First-principles data

compound, symmetry, functional, result, lab value
2H-MoSe2, -, rev-vdW-DF2, mass density 6.85 g/cc; energy above the convex hull of competing phases -266 meV atom⁻¹, "density = 6.9 g/cm³ (hexagonal, 298 K)"
rhombohedral BiAlO3, "R3c, no. 161", r2SCAN meta-GGA, formation energy -2.26 eV/atom, -
Y3Ni6Ga2, Im-3m, r2SCAN meta-GGA, formation energy -0.52 eV/atom, -
LaAgZnAs2, "P2/m, no. 10", r2SCAN meta-GGA, net magnetic moment μ 0.00 μ_B/atom, -